- Mg2Si2AsP3 (space group C2, #5), V_As center: DD-RSH-CAM charge-state transition level (+2/+3) referenced to the VBM 0.43 eV, charge-state transition level (+2/+3) under the CBM 1.66 eV, charge-state transition level (+1/+2) referenced to the VBM 0.53 eV, charge-state transition level (+1/+2) under the CBM 1.56 eV, charge-state transition level (0/+1) referenced to the VBM 1.00 eV, charge-state transition level (0/+1) under the CBM 1.09 eV
- Hf2N2Se (space group P63/mmc), N on Se's site: HSE06 hybrid DFT charge-state transition level (-1/0) referenced to the VBM 0.01 eV, charge-state transition level (-1/0) under the CBM 1.46 eV
- BaHgSe2 (space group Pmc21), La on Ba's site, site 2a at 0 0.1 0: DD-RSH-CAM (remark: further charges may be stable) charge-state transition level (0/+1) referenced to the VBM 1.88 eV, charge-state transition level (0/+1) under the CBM 0.02 eV
- NaErS2 (space group R-3m), interstitial S: r²SCAN with HSE06 band edges (remark: 4f levels left out) charge-state transition level (+1/+2) referenced to the VBM 0.30 eV, charge-state transition level (+1/+2) under the CBM 2.95 eV, charge-state transition level (0/+1) referenced to the VBM 0.55 eV, charge-state transition level (0/+1) under the CBM 2.71 eV, charge-state transition level (-2/0) referenced to the VBM 3.07 eV, charge-state transition level (-2/0) under the CBM 0.18 eV